First-principles data

1. GaAlP$_{2}$ (gallium aluminum phosphide) (P-4m2, #115): DFT (PBEsol) VRH shear modulus G 49.16 GPa, VRH Young's modulus 123.9 GPa, elastic tensor component C$_{11}$ 161.4 GPa, elastic tensor component C$_{12}$ 34.13 GPa, elastic tensor component C$_{13}$ 63.59 GPa
2. Cs$_{2}$SnBr$_{4}$Cl$_{2}$ (I4/mmm, #139): PET-OMat-S (machine-learned potential) VRH shear modulus G 3.95 GPa, VRH Young's modulus 10.12 GPa, maximum zone-centre phonon frequency ω$_{max}$ of the modelled cell 266.7 cm-1, mixing energy relative to Cs$_{2}$SnCl$_{6}$ and Cs$_{2}$SnBr$_{6}$ in the Fm-3m structure 2.765 meV atom⁻¹, Poisson's ratio ν$_{H}$ in the Hill approximation 0.281, speed of sound (longitudinal, polycrystalline) 1.861 km/s
3. D022 TaAl$_{3}$: PET-OMAD-S (machine-learned potential) VRH shear modulus G 82.76 GPa, VRH Young's modulus 202.6 GPa, elastic tensor component C$_{11}$ 209.3 GPa, elastic tensor component C$_{12}$ 114.3 GPa, elastic tensor component C$_{13}$ 46.53 GPa, elastic tensor component C$_{33}$ 269.3 GPa
4. intermetallic CoCuAl$_{2}$ (Fm-3m, #225): PET-OMAD-S (machine-learned potential) VRH shear modulus G 57.15 GPa, VRH Young's modulus 152.5 GPa, elastic tensor component C$_{11}$ 179.1 GPa, elastic tensor component C$_{12}$ 140.7 GPa, elastic tensor component C$_{44}$ 113.8 GPa, Poisson's ratio ν$_{H}$ in the Hill approximation 0.334
5. smithsonite (ZnCO$_{3}$) (R-3c, #167), under 10 GPa: DFT (PBEsol) VRH shear modulus G 67.99 GPa, VRH Young's modulus 181.2 GPa, elastic tensor component C$_{11}$ 334.5 GPa, elastic tensor component C$_{12}$ 158.1 GPa, elastic tensor component C$_{13}$ 126.6 GPa
6. zinc-blende BP: DFT (PBEsol) VRH shear modulus G 163.5 GPa, VRH Young's modulus 371.0 GPa, elastic tensor component C$_{11}$ 346.0 GPa, elastic tensor component C$_{12}$ 80.81 GPa, elastic tensor component C$_{44}$ 188.1 GPa, Poisson's ratio ν$_{H}$ in the Hill approximation 0.135; vs experimental value: shear modulus = 136 GPa, Young's modulus = 324 GPa, C11 = 315 GPa (293 K), C12 = 100 GPa (293 K), C44 = 160 GPa (zincblende, 298 K, Brillouin scattering), Poisson's ratio = 0.19
7. zircon-type LaVO$_{4}$: PET-OMAD-S (machine-learned potential) VRH shear modulus G 30.03 GPa, VRH Young's modulus 77.24 GPa, elastic tensor component C$_{11}$ 103.9 GPa, elastic tensor component C$_{12}$ 4.13 GPa, elastic tensor component C$_{13}$ 44.32 GPa, elastic tensor component C$_{33}$ 208.0 GPa
8. antifluorite Na$_{2}$Se: DFT-LDA VRH shear modulus G 16.65 GPa, VRH Young's modulus 41.88 GPa, elastic tensor component C$_{11}$ 50.67 GPa, elastic tensor component C$_{12}$ 17.90 GPa, elastic tensor component C$_{44}$ 16.83 GPa
9. antifluorite Na$_{2}$O: DFT (PBE) VRH shear modulus G 30.10 GPa, VRH Young's modulus 73.99 GPa, elastic tensor component C$_{11}$ 102.5 GPa, elastic tensor component C$_{12}$ 17.05 GPa, elastic tensor component C$_{44}$ 23.74 GPa
10. CaGaC (calcium gallium carbide) (P4/nmm, #129): SevenNet-l3i5 (machine-learned potential) (remark: doubtful: the cell is unstable against strain in DFT) VRH shear modulus G 24.97 GPa, VRH Young's modulus 65.73 GPa, elastic tensor component C$_{11}$ 79.28 GPa, elastic tensor component C$_{12}$ 57.96 GPa, elastic tensor component C$_{13}$ 32.68 GPa, elastic tensor component C$_{33}$ 133.7 GPa
11. double perovskite Cs2AgInBr6 (Fm-3m), on the lattice of Cs2AgBiBr6: DFT (r2SCAN) VRH shear modulus G 3.19 GPa, VRH Young's modulus 8.99 GPa, elastic tensor component C$_{11}$ 17.12 GPa, elastic tensor component C$_{12}$ 16.28 GPa, elastic tensor component C$_{44}$ 8.70 GPa
12. LaVBN (P4/nmm, #129): PET-OMat-S (machine-learned potential) VRH shear modulus G 72.20 GPa, VRH Young's modulus 183.7 GPa, elastic tensor component C$_{11}$ 219.8 GPa, elastic tensor component C$_{12}$ 151.6 GPa, elastic tensor component C$_{13}$ 48.48 GPa, elastic tensor component C$_{33}$ 276.0 GPa
13. ZnCdS$_{2}$ (zinc cadmium sulfide) (P-4m2, #115): DFT (PBEsol) VRH shear modulus G 24.50 GPa, VRH Young's modulus 65.80 GPa, maximum zone-centre phonon frequency ω$_{max}$ of the modelled cell 306.0 cm-1, mixing energy relative to ZnS and CdS in the F-43m structure 16.10 meV atom⁻¹, Poisson's ratio ν$_{H}$ in the Hill approximation 0.343, speed of sound (longitudinal, polycrystalline) 4.721 km/s
14. CdPbSnSe3 (P3m1): PET-OMAD-S (machine-learned potential) VRH shear modulus G 23.02 GPa, VRH Young's modulus 60.61 GPa, elastic tensor component C$_{11}$ 81.95 GPa, elastic tensor component C$_{12}$ 39.37 GPa, elastic tensor component C$_{13}$ 43.15 GPa, elastic tensor component C$_{33}$ 79.97 GPa
15. ZnTe (zinc telluride), (001) biaxial strain, ε = +0.8%: DFT (PBEsol) VRH shear modulus G 24.05 GPa, VRH Young's modulus 62.24 GPa, strain energy 0.391 meV atom⁻¹, Poisson's ratio ν$_{H}$ in the Hill approximation 0.294, speed of sound (longitudinal, polycrystalline) 3.798 km/s; vs experimental value: unstrained ZnTe (F-43m): shear modulus = 23 GPa (polycrystal, 298 K), Young's modulus = 61.1 GPa, Poisson's ratio = 0.31, longitudinal speed of sound = 3.8 km/s (298 K)
16. chalcopyrite CuInTe$_{2}$, under 3 GPa: DFT (PBEsol) VRH shear modulus G 20.62 GPa, VRH Young's modulus 55.95 GPa, elastic tensor component C$_{11}$ 81.83 GPa, elastic tensor component C$_{12}$ 57.64 GPa, elastic tensor component C$_{13}$ 56.57 GPa; vs experimental value: CuInTe2 (chalcopyrite, I-42d) at ambient pressure: Young's modulus = 64 GPa (ultrasound)
17. Hg$_{2}$TeSe (P-4m2, #115): DFT (PBEsol) VRH shear modulus G 13.28 GPa, VRH Young's modulus 36.34 GPa, maximum zone-centre phonon frequency ω$_{max}$ of the modelled cell 159.1 cm-1, mixing energy relative to HgTe and HgSe in the F-43m structure 10.74 meV atom⁻¹, Poisson's ratio ν$_{H}$ in the Hill approximation 0.369, speed of sound (longitudinal, polycrystalline) 2.834 km/s
18. CaH$_{2}$ (calcium hydride) (Fm-3m, #225): DFT (PBEsol) VRH shear modulus G 32.69 GPa, VRH Young's modulus 79.40 GPa, elastic tensor component C$_{11}$ 95.11 GPa, elastic tensor component C$_{12}$ 21.92 GPa, elastic tensor component C$_{44}$ 30.32 GPa, Poisson's ratio ν$_{H}$ in the Hill approximation 0.214
19. cubic Li$_{3}$Bi (Fm-3m, #225): DFT (PBEsol) VRH shear modulus G 23.46 GPa, VRH Young's modulus 55.85 GPa, elastic tensor component C$_{11}$ 41.89 GPa, elastic tensor component C$_{12}$ 24.13 GPa, elastic tensor component C$_{44}$ 43.90 GPa
20. intermetallic Sc$_{4}$AgRh$_{3}$ (Im-3m, #229): PET-OMAD-S (machine-learned potential) VRH shear modulus G 40.04 GPa, VRH Young's modulus 108.7 GPa, maximum zone-centre phonon frequency ω$_{max}$ of the modelled cell 277.8 cm-1, mixing energy relative to ScRh and ScAg in the Pm-3m structure 34.19 meV atom⁻¹, Poisson's ratio ν$_{H}$ in the Hill approximation 0.357, speed of sound (longitudinal, polycrystalline) 4.943 km/s
21. Ag$_{2}$InGe (silver indium germanide) (P4/mmm, #123): SevenNet-0 (machine-learned potential) VRH shear modulus G 2.44 GPa, VRH Young's modulus 7.23 GPa, elastic tensor component C$_{11}$ 78.24 GPa, elastic tensor component C$_{12}$ 71.30 GPa, elastic tensor component C$_{13}$ 66.71 GPa, elastic tensor component C$_{33}$ 86.20 GPa
22. Cd$_{2}$TeS (P-4m2, #115): PET-OMAD-S (machine-learned potential) VRH shear modulus G 14.48 GPa, VRH Young's modulus 39.48 GPa, maximum zone-centre phonon frequency ω$_{max}$ of the modelled cell 252.3 cm-1, mixing energy relative to CdTe and CdS in the F-43m structure 35.32 meV atom⁻¹, Poisson's ratio ν$_{H}$ in the Hill approximation 0.363, speed of sound (longitudinal, polycrystalline) 3.515 km/s
23. InBN$_{2}$ (P-4m2, #115), (110) biaxial strain, ε = -0.5%: DFT (PBEsol) VRH shear modulus G 114.5 GPa, VRH Young's modulus 293.6 GPa, strain energy 0.627 meV atom⁻¹, average of the two in-plane principal stresses (tension taken as positive) -1.851 GPa, Poisson's ratio ν$_{H}$ in the Hill approximation 0.282
24. MgTe (magnesium telluride) (F-43m, #216): DFT-LDA VRH shear modulus G 12.27 GPa, VRH Young's modulus 33.31 GPa, elastic tensor component C$_{11}$ 48.42 GPa, elastic tensor component C$_{12}$ 34.08 GPa, elastic tensor component C$_{44}$ 17.58 GPa, maximum zone-centre phonon frequency ω$_{max}$ of the modelled cell 286.5 cm-1